Calculated properties

- initially bare diamond(100), with symmetric dimers (2×1), then modified (added F: 15.8 per nm²), recoil ejection of F from the surface, kick along the outward normal to the F atom, which has 1 F-C bond to the surface and is outermost, 1.01 nm² cell at 0 K: r2SCAN molecular dynamics (remark: this method missed its lab check on differences between elements' cohesive energies; from the kinematics of one elastic head-on hit from behind, so not a sputtering threshold) minimum He ion energy to give the threshold recoil 9.29 eV, minimum Ne ion energy to give the threshold recoil 5.34 eV, minimum Ar ion energy to give the threshold recoil 6.11 eV, minimum Kr ion energy to give the threshold recoil 8.86 eV, minimum Xe ion energy to give the threshold recoil 12.1 eV, minimum electron energy to give the threshold recoil 44.3 keV